vacant O site near the interface of (001)-oriented monoclinic HfO2 on amorphous SiO2, 0.5 Å into the monoclinic HfO2 from interface 2, at a site bonded to 2 Hf + 1 Si / hybrid DFT (HSE06) (remark: one site in one model) / net magnetic moment (spin only) in charge state +1 1 μB / shortest Hf–Hf internuclear distance across the vacancy with defect charge q = +1 4.58 Å / Hirshfeld spin population of the most spin-polarized atom, Si, charge state +1 0.69 μB
an O vacancy near the interface of monoclinic ZrO2(001) on amorphous SiO2, 0.6 Å into the amorphous SiO2 from interface 1, at a site bonded to 1 Si + 1 Zr / hybrid DFT (HSE06) (remark: one site in one model) / net magnetic moment (spin only) in charge state +1 1 μB / shortest Si–Zr separation across the vacancy, charge state +1 4.39 Å / Hirshfeld spin population of the most spin-polarized atom, Zr, charge state +1 0.45 μB
V_Si near the 4H-SiC/SiO2 interface, SiO2 on both polar faces, site bound to 4 C in 4H-SiC, 6.4 Å from interface 2, where its (000-1) carbon face meets SiO2 / hybrid DFT (HSE06) (remark: one site in one model) / net magnetic moment (spin only) in charge state -2 2 μB / shortest C–C internuclear distance across the vacancy with defect charge q = -2 3.32 Å / Hirshfeld spin population of the most spin-polarized atom, C, charge state -2 0.54 μB
Mo-site Co in free-standing 2H-MoS2 single layer / hybrid DFT (HSE06) (remark: such sites, shapes and spins missed their lab check) / μ_spin, net, at charge -2 5 μB / minimum Co–S distance for defect charge -2 2.40 Å / net Bader charge of Co in the -2 charge state 0.96 e
near-interface N vacancy in Si4O5N2/Si(001), interface 1, depth 2.1 Å into a-Si4O5N2, 3 silicon neighbors / hybrid DFT (HSE06) (remark: one site in one model; the defect moves or rebonds away from this site) / net magnetic moment (spin only) in charge state 0 1 μB / shortest Si–Si internuclear distance across the vacancy with defect charge q = 0 3.04 Å / Hirshfeld spin population of the most spin-polarized atom, Si, charge state 0 0.45 μB
Al on In's site with added H near the interface of amorphous Al2O3 on amorphous In3GaZn2O8, 2.3 Å into the amorphous In3GaZn2O8 from interface 1 / hybrid DFT (HSE06) (remark: one site in one model) / net magnetic moment (spin only) in charge state 0 1 μB / Hirshfeld spin population of the most spin-polarized atom, In, charge state 0 0.27 μB
substitutional O on the Te site in freestanding GaTe monolayer / hybrid DFT (HSE06) (remark: such sites, shapes and spins missed their lab check) / μ_spin, net, at charge 0 0.0 μB / minimum O–Ga distance for defect charge 0 1.98 Å / net Bader charge of O in the 0 charge state -1.31 e / μ_spin, net, at charge -1 1 μB / minimum O–Ga distance for defect charge -1 1.97 Å / net Bader charge of O in the -1 charge state -1.31 e
In on B's site beside a vacancy of N in free-standing monolayer h-BN / hybrid DFT (HSE06) (remark: such sites, shapes and spins missed their lab check) / μ_spin, net, at charge -1 0.0 μB / minimum In–N distance for defect charge -1 2.18 Å / net Bader charge of In in the -1 charge state 0.63 e
nitrided SiO2/Si(001) system, Si dangling bond (backed by three Si, a model of the Pb1 centre) with added H near the interface, located in Si, interface 2 at a distance of 0.6 Å / hybrid DFT (HSE06) (remark: one site in one model) / net magnetic moment (spin only) in charge state 0 0.00 μB
Hf-site Nb in free-standing 1T-HfSe2 single layer / hybrid DFT (HSE06) (remark: such sites, shapes and spins missed their lab check) / μ_spin, net, at charge +1 0.0 μB / minimum Nb–Se distance for defect charge +1 2.50 Å / net Bader charge of Nb in the +1 charge state 1.89 e / μ_spin, net, at charge 0 1 μB / minimum Nb–Se distance for defect charge 0 2.59 Å / net Bader charge of Nb in the 0 charge state 1.74 e
V_O–S complex near the a-HfO2/a-InGa3Zn2O8 interface, 0.2 Å into the a-HfO2 from interface 1 / hybrid DFT (HSE06) (remark: one site in one model) / net magnetic moment (spin only) in charge state +1 1 μB / shortest bond length of the S atom, to Zn, charge state +1 2.36 Å / intrinsic atomic orbital (IAO) partial charge of S in charge state +1 -0.35 e / Hirshfeld spin population of the most spin-polarized atom, S, charge state +1 0.57 μB
near-interface Si dangling-bond defect (two Ge neighbors, one O neighbor) in HfO2/SiO2/strained Si0.75Ge0.25(001) (lattice-matched in plane to Si), depth 0.4 Å in Si0.75Ge0.25, interface 4 = lower (001) Si0.75Ge0.25 face meeting SiO2 / hybrid DFT (HSE06) (remark: one site in one model) / net magnetic moment (spin only) in charge state +1 0.00 μB / shortest bond length of the Si atom, to O, charge state +1 1.594 Å / intrinsic atomic orbital (IAO) partial charge of Si in charge state +1 0.87 e
Mo adatom on the S side of free-standing monolayer Janus 2H-MoSSe / hybrid DFT (HSE06) (remark: the same atoms are lower as another defect; may be a broken-symmetry spin state; such sites, shapes and spins missed their lab check) / μ_spin, net, at charge -1 3 μB
O vacancy near the interface in HfO2/SiO2/Si(001), interface 4 (bottom Si(001) face against a-SiO2), d = 1.3 Å into the SiO2, site bonded to 2 Si atoms / hybrid DFT (HSE06) (remark: one site in one model) / net magnetic moment (spin only) in charge state 0 0.00 μB / shortest Si–Si internuclear distance across the vacancy with defect charge q = 0 2.56 Å
1T-ZrS2 (monolayer, free-standing), defect: Bi adatom / hybrid DFT (HSE06) (remark: the spin is unsure; such sites, shapes and spins missed their lab check) / μ_spin, net, at charge +1 0.0 μB
oxygen vacancy near the a-SiO2/a-InGaZnO4 interface, site with 1 Ga, 1 In and 1 Zn neighbors in amorphous InGaZnO4, 3.1 Å away from interface 2 / hybrid DFT (HSE06) (remark: one site in one model) / net magnetic moment (spin only) in charge state +2 0.00 μB / shortest Zn–In separation across the vacancy, charge state +2 3.40 Å
one argon atom on free-standing single-layer hexagonal BN containing a single nitrogen vacancy, the relaxed defect's two sides differ, and one is called the upper, in its physisorption well on the upper side / RPBE-D3(0) on r2SCAN+rVV10 geometries / total magnetic moment 1 μB
N vacancy with added 2 H near the interface of SiO2 on GaN(1-100), 0.5 Å from interface 1 on the GaN side / hybrid DFT (HSE06) (remark: one site in one model; the passivant doesn't stay bonded at the defect) / net magnetic moment (spin only) in charge state +2 1 μB / Hirshfeld spin population of the most spin-polarized atom, Ga, charge state +2 0.38 μB
P on S's site beside a vacancy of S across the layer in free-standing monolayer 2H-WS2 / hybrid DFT (HSE06) (remark: such sites, shapes and spins missed their lab check) / μ_spin, net, at charge -1 0.0 μB / minimum P–W distance for defect charge -1 2.42 Å / net Bader charge of P in the -1 charge state -0.56 e
substitutional N on a threefold-coordinated Si site with three Si neighbors near the Al2O3/Si(001) interface, top interface Al2O3/Si(001), no. 1, 0.9 Å on the Si side / hybrid DFT (HSE06) (remark: one site in one model) / net magnetic moment (spin only) in charge state -1 1 μB / shortest bond length of the N atom, to Si, charge state -1 1.75 Å / intrinsic atomic orbital (IAO) partial charge of N in charge state -1 -1.03 e / Hirshfeld spin population of the most spin-polarized atom, Si, charge state -1 0.51 μB
monolayer 1T-PtSe2 (free-standing) containing SH_Se / hybrid DFT (HSE06) (remark: such sites, shapes and spins missed their lab check) / μ_spin, net, at charge +1 0.0 μB / μ_spin, net, at charge 0 1 μB / μ_spin, net, at charge -1 0.0 μB
a-SiOₓ with x = 1.5 and one extra Na atom, q = +1, average of the lowest-energy sites of the cells / DFT (r2SCAN) (remark: the glass is a bond-switching model) / net spin moment 0 μB
near-interface N vacancy in Si2N2O/Si(001), interface 2, depth 4.6 Å into a-Si2N2O, 3 silicon neighbors / hybrid DFT (HSE06) (remark: one site in one model) / net magnetic moment (spin only) in charge state 0 1 μB / shortest Si–Si internuclear distance across the vacancy with defect charge q = 0 2.24 Å / Hirshfeld spin population of the most spin-polarized atom, Si, charge state 0 0.50 μB
one oxygen atom on free-standing single-layer hexagonal BN containing a single boron vacancy, at its landing site / HSE06-D3(BJ) on r2SCAN+rVV10 geometries / total magnetic moment 1 μB / calculated zone-center energy gap in a periodic sheet of 71 atoms 3.02 eV